Calculations on zinc-blende ZnO with PET-OMAD-S (machine-learned potential) yield a G_Hill of 38.53 GPa, an aggregate Young's modulus Y (VRH) of 106.1 GPa, a stiffness matrix element C11 of 169.4 GPa, a stiffness matrix element C12 of 129.8 GPa, a stiffness matrix element C44 of 59.95 GPa and a polycrystalline Poisson's ratio ν (Hill average) of 0.376. In the lab, ZnO (P63mc) shows a Young's modulus of 123 GPa (298 K, isotropic average from single-crystal elastic constants) and a Poisson's ratio of 0.34. In the lab, ZnO (wurtzite, P63mc) shows a shear modulus of 45 GPa.
With PET-OMAD-S (machine-learned potential), we obtain for the strontium silicide Sr2Si [Pnma, No. 62] a G_Hill of 21.40 GPa, an aggregate Young's modulus Y (VRH) of 51.55 GPa, a polycrystalline Poisson's ratio ν (Hill average) of 0.205, an isotropic aggregate V_P of 4.043 km s⁻¹, a speed of sound (shear waves, polycrystal) of 2.463 km s⁻¹ and a Debye temperature from elastic constants of 255.4 K.